Calculated properties

Q: What does LAK on r2SCAN geometries give for an O atom (bonded to 3 In and 1 Ga; 2.90 Å from the defect) at interstitial H (charge -1; as a hydroxyl; nearest metals Ga at 2.3 Å, Ga at 2.4 Å, In at 2.8 Å, In at 3.0 Å and In at 3.1 Å) in amorphous In-Ga mixed oxide with a molar In-to-Ga ratio of 3:1 (remark: such values missed their lab check; a learned potential made the glass; it may ionize in a larger cell; metals trap two of the electrons, and in HSE06 such forms are almost never as stable as charge +1)?
A: The ¹⁷O quadrupolar coupling constant C_Q is 2.29 MHz.

Task: estimate the rev-vdW-DF2//r2SCAN+rVV10 result for the reaction Hf(SCH3)3* + F* + CH3SH(g) → Hf(SCH3)4* + HF(g) at a top Hf atom (originally bonded to 6 F; already out on the surface, 6.3 Å from its lattice site) on m-HfO2(-111) fluorinated to 18.3 F per nm² (rebuilt surface, 1.31 nm² simulation cell) (remark: not checked against measurements; includes a rearrangement of the surface; the surface has many rebuilt forms, and lower ones may exist; the surface is metastable, as it has a lower form).
Answer: reaction energy of the ligand uptake step 0.77 eV